First-principles data

According to CCSD(T)//ωB97X-D3(BJ), gaseous SiCl(NMe2) (name: chloro(dimethylamido)silicon) (remark: not checked against measurements) has a vertical ionization energy of 9.11 eV, an adiabatic ionization energy of 8.60 eV, an adiabatic electron affinity of 0.19 eV and an anion vertical detachment energy of 1.13 eV.

According to PBEsol on rescaled r²SCAN geometries, a free-standing (10-10) slab, 3.08 nm thick, of hexagonal molybdenum phosphide in P-6m2, hexagonal (P-terminated upper face, dissimilar lower face, 22 atomic layers, I ∥ [0001] at 300 K) (remark: not checked against measurements) has a ballistic conductance per width of 23.0 G₀/nm, a ballistic conductance per cross-sectional area of 0.582 ×10¹⁵ S/m², a ratio to the bulk's ballistic conductance per area of 0.767 and a ratio to the bulk's conductivity (at the same constant relaxation time) of 0.568.

At the r²SCAN+rVV10 level, a short-circuited Ti(0001)/HfO₂(001)/Ti(0001) capacitor with a polar Pca2_1 film (t = 8 cation layers, hcp Ti strained to film, monodomain, abrupt interfaces, P = 0 for cubic fluorite) (remark: not checked against measurements) shows an out-of-plane zero-field polarization of the structure in the film's middle (counted from cubic fluorite) of 52.0 μC/cm², an electric displacement field in the film's middle of 51.1 μC/cm², an out-of-plane strain in the film's middle (relative to the bulk at the same in-plane lattice) of 0.1 % and a mean out-of-plane polar cation-anion offset in the bulk of 0.29 Å.

At the LDA + Landauer transport level, the hcp Ti(0001) / Si-terminated fluorite CoSi2(111) junction (stacking from bottom to top, 12:7 coincidence cell, strain ≤ 1.1%, close-packed rows rotated by 11° from one crystal to the next) (remark: the same calculation in r2SCAN missed its lab check on sharp joins of pure metals; an idealized interface; may not be converged; its magnetic state is unsure) shows a specific resistance of one spin channel alone (spin up) of 5.25 fΩ m² and a specific resistance of one spin channel alone (spin down) of 5.25 fΩ m².

At the r²SCAN + T-matrix and Boltzmann transport level, Cuᵢ in zinc-blende boron arsenide (N_defect = 1e20 cm^-3, charge state +1, free-carrier scattering omitted) (remark: this method missed its lab check on dopants that give free carriers) shows a lattice thermal conductivity at 300 K (free paths limited by boundaries to 20 nm) of 19.3 W/(m K), a lattice thermal conductivity at 300 K (free paths limited by boundaries to 100 nm) of 51.4 W/(m K) and a lattice thermal conductivity at 300 K (free paths limited by boundaries to 1000 nm) of 97.1 W/(m K).

According to r²SCAN+rVV10, wurtzite GaN doped with 58.3% Sc on the cation sites (unstressed, disorder represented by a single Sc₂₈Ga₂₀N₄₈ quasirandom cell) has a mean Bader charge of Sc of 1.89 e, a mean Bader charge of Ga of 1.63 e and a mean Bader charge of N of -1.78 e.

At the r²SCAN-D4//ωB97X-D3(BJ) level, the gas-phase dissociative electron attachment e⁻ + Si(allyl)(OMe)3 → Si(OMe)3⁻ + allyl (remark: not checked against measurements) shows a thermochemical threshold energy at 0 K of 1.81 eV.

According to r²SCAN+rVV10, the reaction C (adatom) + Sb (top layer) → C (top layer) + Sb (adatom) (incorporation of an adatom) on clean Si(001)-(2×1) with its surface layer replaced by Sb (surface supercell of 2.36 nm²) (remark: includes a rearrangement of the surface) has a mean length of the C atom's bonds to the host (in the top layer) of 1.94 Å.

At the HSE06 hybrid DFT level, a Hᵢ-V_Al pair in α-aluminum oxide in R-3c, rhombohedral (charge -1, spin 1/2, about C1 symmetry, nucleus: Al with 6 O at 1.82 to 1.98 Å, 1.93 Å from the atom with the most spin) (remark: the isotropic part lacks core polarization) shows an isotropic ²⁷Al hyperfine coupling a of -23.4 MHz and an axial ²⁷Al hyperfine coupling b (A∥ = a + 2b) of 1.13 MHz.

According to r²SCAN+rVV10, a 5-layer stack of MoS2 in AbA BcB AbA CaC AbA stacking (sites lettered from the bottom, anions in capitals) (remark: not checked against measurements) has a valence band maximum relative to the vacuum above (at Γ) of -5.504 eV, a share of the valence band maximum on layer 1 from the bottom of 10 %, a share of the valence band maximum on layer 2 from the bottom of 40 %, a share of the valence band maximum on layer 3 from the bottom of 35 %, a share of the valence band maximum on layer 4 from the bottom of 13 % and a share of the valence band maximum on layer 5 from the bottom of 2 %.

According to r²SCAN+rVV10, SiMe2Cl2 adsorbed on bare anatase TiO2(101) (coverage 0.86 per nm², reacted: split into SiC2H6Cl (on O and Ti) and Cl (on Ti), 1 Si-Cl bond opened) (remark: not checked against measurements; other products may be lower) has a reactive adsorption energy from the gas (negative if exothermic) of -1.53 eV.

At the r²SCAN+rVV10 level, Zr grown pseudomorphically on V(100) (3 atomic layers thick) (remark: the slab's magnetism may be an artefact) shows a work function of 4.06 eV, a shortest distance from the first layer to substrate V of 2.88 Å, a magnitude of the top layer's Hirshfeld spin moment per atom of 0.42 μB and a top layer's d-band centre relative to the Fermi level of 1.60 eV.

According to LAK + Boltzmann transport with a constant mean free path, LaAu in Cmcm (r2SCAN structure, axes a < c < b) (remark: the same calculation in r2SCAN missed its lab check; the mean Hall coefficient's sign depends on the scattering that is assumed) has an ordinary weak-field Hall coefficient at 295 K (negative if electron-like) (field along a) of 1.15 ×10⁻¹⁰ m³/C, an ordinary weak-field Hall coefficient at 295 K (negative if electron-like) (field along b) of 0.278 ×10⁻¹⁰ m³/C, an ordinary weak-field Hall coefficient at 295 K (negative if electron-like) (field along c) of 1.86 ×10⁻¹⁰ m³/C and an ordinary weak-field Hall coefficient at 295 K (negative if electron-like) (averaged over directions) of 1.10 ×10⁻¹⁰ m³/C.

At the ωB97M-V/SMD//B3LYP-D4 with no outer waters level, the aqueous species C₇H₅NO₄ (singlet, protonated at carboxyl O ×2; ligand, in any protonation state: dipicolinate) shows an intrinsic atomic orbital charge on the most negative donor atom of -0.59 e and an intrinsic atomic orbital charge on the most positive H of 0.436 e.

According to r2SCAN meta-GGA, an In atom (bonded to 6 O at 2.11 to 2.30 Å) (the higher in coupling of 2 such) in amorphous In-Ga-Zn oxide (In:Ga:Zn = 10:1:1) (defect-free, quenched sample 3) (remark: such values missed their lab check, which had only other elements; a learned potential made the glass) has a quadrupole coupling C_Q of ¹¹⁵In of 159 MHz and a field-gradient asymmetry η of 0.76.

At the HSE06 ΔSCF on r²SCAN geometries level, a Hᵢ-F_N pair in gallium(III) nitride (charge +1, atom: Ga with 3 N at 1.89 to 1.91 Å and 1 F at 1.93 Å, 1.9 Å from the defect) (remark: such values missed their lab check, which had only other elements) shows a core-level Ga 2p binding-energy shift (relative to the perfect crystal) of 1.04 eV.